When LiAgAl2Te2Se2 [No. 5] is calculated with r²SCAN+rVV10, the ΔH_f is -0.77 eV per atom.